crystal  symmetry  theory  computed smallest direct gap [eV]
CaNiF6  R-3  HSE12s  5.014
WZrAg2O6  No. 146  M06-HF  10.80